formula	case	functional	remark	activation energy for molecular desorption from the Arrhenius equation at 250 °C [eV]	decadic logarithm of the molecular desorption rate constant in s⁻¹ at 150 °C	decadic logarithm of the molecular desorption rate constant in s⁻¹ at 250 °C	decadic logarithm of the molecular desorption rate constant in s⁻¹ at 350 °C
amorphous SiO2 surface bearing 4.1 OH groups per nm²	RuO4 adsorbed on a full inhibitor layer of butyltrihydroxysilane (bound by Si(nBu)(OH)3 + H* → SiC4H11O2* + H2O; 2.8 per nm²), less one molecule per cell,, surface cell area 1.45 nm²	transition-state theory on optB88-vdW//r2SCAN+rVV10	not checked against measurements; one patch of a glass that a learned potential made; the slab has a lower form; with estimated vibrations	0.63	7.9	9.4	10.3